W4Se2STe5 in Cm; PET-OMat-S (machine-learned potential) (remark: doubtful: it includes the strain energy of another functional's geometry); mixing energy relative to W4Se3Te5 and W4S3Te5 in the Cm structure 1.184 meV per atom